Simulation summary

periclase (magnesia), Ge(Mg), q = +2, defect density 1×10²⁰ cm⁻³, without phonon-carrier scattering by HSE06 (partly with r2SCAN force constants) + T-matrix and Boltzmann transport (remark: the same calculation in r2SCAN missed its lab check on dopants that give free carriers) → lattice thermal conductivity κL at 300 K in the mass-only approximation for defect scattering 46.3 W/(m·K)
diamond-cubic Ge in Fd-3m, interstitial Na, charge +1, no free-carrier scattering, 1e20 defects/cm³ by r2SCAN + T-matrix and Boltzmann transport (remark: this method missed its lab check on dopants that give free carriers) → lattice thermal conductivity at 300 K with defect scattering from force-constant changes only (defect mass neglected) 47.7 W/(m·K)
indium gallium zinc oxide in R3m, Al(Ga), 1 × 10²⁰ neutral defects per cm³, ordered configuration, averaged over crystal directions by PBEsol (partly with r2SCAN force constants) + T-matrix and Boltzmann transport (remark: the same calculation in r2SCAN missed its lab check; the real, disordered material conducts heat much less well) → lattice thermal conductivity at 300 K with a boundary scattering length of 20 nm 5.24 W/(m·K), lattice thermal conductivity at 300 K with a boundary scattering length of 100 nm 9.42 W/(m·K), lattice thermal conductivity at 300 K with a boundary scattering length of 1000 nm 16.1 W/(m·K)
4H-silicon carbide, W(C), 4H, C h-site, q = 0, off-site relaxed W, akin to an interstitial plus adjacent vacancy, directional average by HSE06 (partly with r2SCAN force constants) + T-matrix and Boltzmann transport (remark: the same calculation in r2SCAN missed its lab check; from a small supercell, whose images affect the defect strongly) → lattice contribution to the thermal conductivity at 300 K with 1 × 10¹⁷ defects per cm³ 461 W/(m·K), κ_lat(300 K) at a defect concentration of 1×10¹⁸ cm⁻³ 405 W/(m·K), phononic thermal conductivity at 300 K with 1 × 10¹⁹ defects per cubic centimetre 269 W/(m·K), lattice contribution to the thermal conductivity at 300 K with 1 × 10²⁰ defects per cm³ 105 W/(m·K)
wurtzite GaN in P63mc, Fe on Ga's site, neutral, 5 unpaired electrons, 1e20 defects/cm³, averaged over directions by r2SCAN + T-matrix and Boltzmann transport (remark: this method missed its lab check; leaves out scattering by the defect's spin or reorientation) → lattice thermal conductivity κL at 300 K in the mass-only approximation for defect scattering 222 W/(m·K), lattice thermal conductivity at 300 K with defect scattering from force-constant changes only 218 W/(m·K)
cubic aluminum antimonide, Ge(Sb), q = -1, defect density 1×10²⁰ cm⁻³, without phonon-carrier scattering by HSE06 (partly with r2SCAN force constants) + T-matrix and Boltzmann transport (remark: the same calculation in r2SCAN missed its lab check on dopants that give free carriers; the defect's scattering is probably a little low) → lattice thermal conductivity at 300 K with a boundary scattering length of 20 nm 5.68 W/(m·K), lattice thermal conductivity at 300 K with a boundary scattering length of 100 nm 14.4 W/(m·K), lattice thermal conductivity at 300 K with a boundary scattering length of 1000 nm 29.8 W/(m·K)
β-gallia, Se(O), orientation-averaged, 1×10²⁰ cm⁻³ neutral defects on three-coordinate oxygen sites bonded to two octahedral gallium atoms by HSE06 (partly with r2SCAN force constants) + T-matrix and Boltzmann transport (remark: the same calculation in r2SCAN missed its lab check) → lattice thermal conductivity κL at 300 K in the mass-only approximation for defect scattering 15.3 W/(m·K), lattice thermal conductivity at 300 K with defect scattering from force-constant changes only 14.6 W/(m·K)
carbon in Fd3̄m, S(C), uncharged by r2SCAN + T-matrix and Boltzmann transport (remark: this method missed its lab check) → lattice contribution to the thermal conductivity at 300 K with 1 × 10¹⁷ defects per cm³ 2310 W/(m·K), κ_lat(300 K) at a defect concentration of 1×10¹⁸ cm⁻³ 2100 W/(m·K), phononic thermal conductivity at 300 K with 1 × 10¹⁹ defects per cubic centimetre 1300 W/(m·K), lattice contribution to the thermal conductivity at 300 K with 1 × 10²⁰ defects per cm³ 465 W/(m·K)
wurtzite aluminum nitride, Mn(Al), isotropic average, defect density 1e20 cm-3, +2 charge state, 2 unpaired spins, electron-phonon scattering not included by HSE06 (partly with r2SCAN force constants) + T-matrix and Boltzmann transport (remark: the same calculation in r2SCAN missed its lab check on dopants that give free carriers; leaves out scattering by the defect's spin or reorientation) → lattice thermal conductivity κL at 300 K in the mass-only approximation for defect scattering 230 W/(m·K)
cubic boron arsenide, Znᵢ, q = +2, without phonon-carrier scattering by PBEsol (partly with r2SCAN force constants) + T-matrix and Boltzmann transport (remark: the same calculation in r2SCAN missed its lab check on dopants that give free carriers) → lattice contribution to the thermal conductivity at 300 K with 1 × 10¹⁷ defects per cm³ 1220 W/(m·K), κ_lat(300 K) at a defect concentration of 1×10¹⁸ cm⁻³ 1000 W/(m·K), phononic thermal conductivity at 300 K with 1 × 10¹⁹ defects per cubic centimetre 433 W/(m·K), lattice contribution to the thermal conductivity at 300 K with 1 × 10²⁰ defects per cm³ 130 W/(m·K), κL at 300 K with 1 × 10²¹ defects/cm³ 52.5 W/(m·K)
zinc-blende AlAs in F-43m, interstitial Ni, neutral, 1e20 defects/cm³ by PBEsol (partly with r2SCAN force constants) + T-matrix and Boltzmann transport (remark: the same calculation in r2SCAN missed its lab check; rough, as an atom is too loosely held to be harmonic) → lattice thermal conductivity at 300 K with defect scattering from force-constant changes only (defect mass neglected) 37.0 W/(m·K)
c-boron nitride, P(N), neutral charge state, defect density 1×10²⁰ cm⁻³ by PBEsol (partly with r2SCAN force constants) + T-matrix and Boltzmann transport (remark: the same calculation in r2SCAN missed its lab check) → lattice thermal conductivity κL at 300 K in the mass-only approximation for defect scattering 572 W/(m·K), lattice thermal conductivity at 300 K with defect scattering from force-constant changes only 695 W/(m·K)
β-silicon nitride, Au(Si), off-site Au, q = -3, direction-averaged, carrier scattering not included by HSE06 (partly with r2SCAN force constants) + T-matrix and Boltzmann transport (remark: the same calculation in r2SCAN missed its lab check on dopants that give free carriers; the defect's scattering is probably a little low; rough, as it's largely extrapolated to long waves; this method makes the pure crystal's conductivity far too high) → κL at 300 K with 1 × 10²¹ defects/cm³ 11.5 W/(m·K)
ZB indium(III) arsenide, Ge(As), q = -1, defect density 1×10²⁰ cm⁻³, without phonon-carrier scattering by HSE06 (partly with r2SCAN force constants) + T-matrix and Boltzmann transport (remark: the same calculation in r2SCAN missed its lab check on dopants that give free carriers; the defect's scattering is probably a little low; the change in the bonds probably reaches beyond the atoms calculated) → lattice thermal conductivity at 300 K with defect scattering from force-constant changes only 24.5 W/(m·K)
zinc-blende Ge₀.₅Si₀.₅, germanium monovacancy (V_Ge), ordered structure, +2 charge state, electron-phonon scattering neglected by r2SCAN + T-matrix and Boltzmann transport (remark: this method missed its lab check on dopants that give free carriers; the real, disordered material conducts heat much less well; a lower structure may have been missed; this charge state may not be the stable one; rough, as an atom is too loosely held to be harmonic; sensitive to a small gap between the defect's levels) → lattice contribution to the thermal conductivity at 300 K with 1 × 10¹⁷ defects per cm³ 124 W/(m·K), κ_lat(300 K) at a defect concentration of 1×10¹⁸ cm⁻³ 105 W/(m·K), phononic thermal conductivity at 300 K with 1 × 10¹⁹ defects per cubic centimetre 63.5 W/(m·K), lattice contribution to the thermal conductivity at 300 K with 1 × 10²⁰ defects per cm³ 23.6 W/(m·K)
alpha-aluminium oxide, Siᵢ, q = +4, without phonon-carrier scattering, orientational average by HSE06 (partly with r2SCAN force constants) + T-matrix and Boltzmann transport (remark: the same calculation in r2SCAN missed its lab check on dopants that give free carriers; the defect's scattering is probably a little low) → lattice contribution to the thermal conductivity at 300 K with 1 × 10¹⁷ defects per cm³ 37.3 W/(m·K), κ_lat(300 K) at a defect concentration of 1×10¹⁸ cm⁻³ 37.1 W/(m·K), phononic thermal conductivity at 300 K with 1 × 10¹⁹ defects per cubic centimetre 35.5 W/(m·K), lattice contribution to the thermal conductivity at 300 K with 1 × 10²⁰ defects per cm³ 26.8 W/(m·K), κL at 300 K with 1 × 10²¹ defects/cm³ 13.5 W/(m·K)